At the r2SCAN level, Cs3YF6 in I4/mmm, #139 shows a theoretical density of 3.95 g/cm³, a formation energy with respect to competing phases of 82 meV per atom and a cohesive energy of 4.64 eV atom⁻¹.

According to r2SCAN, Fe4Co8GaSi3 in Pm-3m, #221 has a theoretical density of 7.96 g/cm³, a formation energy with respect to competing phases of -5 meV per atom, a cohesive energy of 4.97 eV atom⁻¹ and a total density of states (TDOS) at EF of 0.16 per eV per atom.

According to r2SCAN, tetragonal Sr2ZnMoO6 has a theoretical density of 5.79 g/cm³, a formation energy with respect to competing phases of 3 meV per atom and a cohesive energy of 5.37 eV atom⁻¹.

According to r2SCAN, NbVCr in Imma, #74 has a theoretical density of 7.51 g/cm³, a formation energy with respect to competing phases of 23 meV per atom, a cohesive energy of 4.87 eV atom⁻¹ and a total density of states (TDOS) at EF of 0.45 per eV per atom.

At the r2SCAN level, magnesium phosphide in P-3m1, #164 shows a theoretical density of 2.30 g/cm³, a formation energy with respect to competing phases of 38 meV per atom and a cohesive energy of 3.17 eV atom⁻¹. As measured, Mg3P2 (cubic, anti-Mn2O3 type, Ia-3) has a density of 2.06 g/cm³.

According to r2SCAN+rVV10, K3Ag3Sb2 in R-3m has a theoretical density of 4.72 g/cm³, a formation energy with respect to competing phases of -15 meV per atom and a cohesive energy of 2.63 eV atom⁻¹.

At the r2SCAN level, C15b GdMgNi4 shows a theoretical density of 8.19 g/cm³, a formation energy with respect to competing phases of -38 meV per atom, a cohesive energy of 4.37 eV atom⁻¹ and a total density of states (TDOS) at EF of 0.51 per eV per atom.

At the r2SCAN+rVV10 level, Zr4AsTe5 in C2/m, #12 shows a theoretical density of 6.57 g/cm³, a formation energy with respect to competing phases of 25 meV per atom, a cohesive energy of 5.06 eV atom⁻¹ and a total density of states (TDOS) at EF of 0.37 per eV per atom.